Formula & Case & Theory & Remark & Stable charge state at the Si VBM [e] & Most stable charge state for a Fermi level at the Si conduction-band edge [e] \\
\hline
interstitial H near the interfaces of the ZrO$_2$/SiO$_2$/Si(001) structure & 2.0 Å into the amorphous ZrO2 from interface 3, the second interface of SiO2 with ZrO2, bonded to 1 O at charge +1, bonded to 2 Zr at charge -1 & hybrid DFT (HSE06) & one site in one model; shallow levels aren't counted; its depth differs with its charge & 1 & -1 \\
B on Si's site near the interface of SiO2 on Si(001) (model 2) & 0.6 Å into the amorphous SiO2 from interface 1 & HISS & one site in one model; shallow levels aren't counted & 1 & -1 \\